Computed values

compound & symmetry & case & method & remark & result \\
\hline
monoclinic Ba1 Cu7 K3 S6 & C2/m, No. 12 & - & r2SCAN + spin-orbit coupling & The undoped crystal's own electrons and holes change the coefficient by 10 μV/K or more up to 10¹⁸ per cm³ at 300 K, up to 10¹⁹ at 600 K and up to 10²⁰ at 900 K, and the second set's often at heavier doping and lower temperature too. Those values, of which some even have their sign reversed, hang on the gap, and on giving electrons and holes the same relaxation time. r2SCAN usually makes a gap too narrow. HSE06 gives these bands a gap of 1.12 eV & intrinsic Seebeck coefficient at room temperature with DOS scattering -341 uV/K; intrinsic Seebeck coefficient at 600 K with DOS scattering -271 uV/K; intrinsic Seebeck coefficient at 900 K with DOS scattering -221 uV/K \\
monoclinic Cd1 Cu1 Ga1 S3 & Cm, No. 8 & T = 600 K & r²SCAN & - & frequency below which phonons contribute 50% of κ$_{L}$ in 100 nm grains 44 1/cm; frequency below which phonons contribute 90% of κ$_{L}$ in 100 nm grains 101 1/cm \\
CaB5O7F3 & Cmc21 & - & r²SCAN & signs depend on the cell's orientation & piezoelectric matrix element e$_{15}$ (stress-charge form) 0.10 C/m2; piezoelectric matrix element e$_{24}$ (stress-charge form) -0.02 C/m2; piezoelectric matrix element e$_{31}$ (stress-charge form) -0.07 C/m2; piezoelectric matrix element e$_{32}$ (stress-charge form) 0.19 C/m2; piezoelectric matrix element e$_{33}$ (stress-charge form) 0.40 C/m2 \\
tetragonal Au1 La1 Sb2 & P4/nmm, No. 129 & - & r²SCAN & - & Δ$_{SC}$ 0.032 meV; superconducting gap spread 200 %; superconducting London penetration depth 52 nm; superconducting coherence length 4500 nm; electronic specific heat coefficient γ including electron-phonon enhancement 2.9 mJ/(K² mol of formula units); spin-summed Fermi-level DOS 0.22 per eV per atom \\